Computed values

At the DFT-HSE06 level, AgInSn$_{3}$(0 0 1) surface (space group C2/m) (5.8 Å film) (remark: doubtful: it includes the strain energy of another functional's geometry) shows a surface formation energy of 0.37 J m⁻².
At the DFT-r2SCAN level, the (001) surface of LaZn2In (space group Pmma) (15.3 Å film) shows a surface formation energy of 0.63 J m⁻².
According to DFT-PBEsol, BeZn$_{2}$SeTe$_{2}$(11-20) surface (space group P3m1) (4.1 Å film) has a surface formation energy of 0.30 J m⁻².
At the MACE-MPA-0 (machine-learned potential) level, Sc$_{4}$Co$_{2}$Cu(0001) surface (space group R-3m) (7.0 Å film) shows a surface formation energy of 1.09 J m⁻².